First-principles data

Compound & Space group & Case & Method & Remark & IP [eV] \\
\hline
(101)-oriented Br6 Rb2 Te1 surface & #87 & film thickness 6.2 Å & HSEsol & - & 6.68 \\
BeHg3S4 & I-42m & (100) surface, 11.2 Å film & r2SCAN+D3(BJ) & - & 6.52 \\
(100)-oriented ordered AlP₀.₅As₀.₅ surface & #29 & film thickness 13.6 Å & LDA & - & 5.61 \\
B1 Se1 & #166 & free-standing 2D crystal, layer count 1 & LDA & - & 5.93 \\
Se4 Te2 Zr3 & #12 & free-standing 2D crystal, layer count 2 & HSE06+D3(BJ) & - & 5.36 \\
(112̄0)-oriented As1 Au1 H1 La1 surface & #156 & film thickness 6.5 Å & HSE06 & - & 4.43 \\
Ir1 K1 S2 & - & (112̄0) slab, ≈11-Å-thick layer with the outermost K substituted by Cs, indices in the ordered crystal's lattice basis & r2SCAN & - & 2.61 \\
(100)-oriented Cs2 Te3 surface & #71 & film thickness 4.4 Å & TASK & - & 3.34 \\
(100)-oriented Br2 Cl4 Cs2 Ir1 surface & #139 & film thickness 3.7 Å & r2SCAN+SOC & doubtful & 6.25 \\
orthorhombic TlO4Cl & Pnma & (001) surface, 11.2 Å film & LDA & - & 7.44 \\
(112̄0)-oriented ordered In₀.₇₅Ga₀.₂₅As surface & #156 & film thickness 6.3 Å & HSE06 & - & 5.64 \\
(001)-oriented K1 Li1 O1 surface & #64 & film thickness 12.8 Å & LDA & - & 4.45 \\
SrSnS2 & P21/m & (100) surface, 8.4 Å film & r2SCAN & - & 4.60 \\
(010)-oriented C1 N1 S1 Tl1 surface & #57 & film thickness 16.7 Å & PBEsol & - & 5.57 \\
(101̄0)-oriented Ca1 La2 O6 Zr1 surface & #148 & film thickness 6.9 Å & HISS+SOC & - & 6.50 \\
(101̄1)-oriented Ba2 H2 Se1 surface & #164 & film thickness 17.3 Å & PBEsol & - & 2.82 \\
(010)-oriented Mg1 O3 V1 surface & #63 & film thickness 15.2 Å & r2SCAN+rVV10 & - & 5.20 \\
Mo2 S1 Se2 Te1 & #8 & free-standing 2D crystal, layer count 4 & HISS & doubtful & 5.18 \\
Bi1 Br1 Po1 & #156 & free-standing 2D crystal, layer count 2 & HSE06+D3(BJ) & doubtful & 4.53 \\
(010)-oriented Ca1 O4 W1 surface & #13 & film thickness 17.3 Å & PBEsol & - & 7.24 \\
Al2 H4 O9 Si2 & #1 & free-standing 2D crystal, layer count 1 & HSE06+D3 & doubtful & 9.58 \\
ordered InSe₀.₇₅S₀.₂₅ & - & neutral Se-site vacancy (V_Se) (site 3 of 6) in a sheet, periodic cell with 32 atoms & r2SCAN+rVV10 & doubtful & 5.76 \\
(010)-oriented Cd2 Mg1 S1 Te2 surface & #8 & film thickness 6.6 Å & HSE06 & - & 6.14 \\
(001)-oriented Bi1 La1 O4 surface & #15 & film thickness 10.3 Å & LDA & - & 5.95 \\
(112̄0)-oriented Hg1 O3 Pb1 surface & #148 & film thickness 8.7 Å & SCAN & - & 6.72 \\
ordered WS₁.₅Te₀.₅ & - & Se incorporated on the S sublattice (Se_S) (site 2 of 3) in a sheet, x_Se = 4.17% & r2SCAN+rVV10 & doubtful & 6.03 \\
GaAl2PSb2 & Cm & (010) surface, 8.4 Å film & HSEsol & - & 5.47 \\
AlGaN2 & P3m1 & (11-20) surface, 4.7 Å film & rSCAN & - & 5.69 \\
(100)-oriented Cd2 Hg1 Mg2 Te5 surface & #44 & film thickness 9.2 Å & WC & - & 5.46 \\
(101̄1)-oriented O6 Sn1 Ti2 surface & #162 & film thickness 12.4 Å & optPBE-vdW & - & 7.55 \\
RhAsS & P213 & (001) surface, 5.8 Å film & r2SCAN+D3(BJ) & - & 5.16 \\
(100)-oriented Al1 In2 N3 surface & #119 & film thickness 6.7 Å & r2SCAN & - & 5.35 \\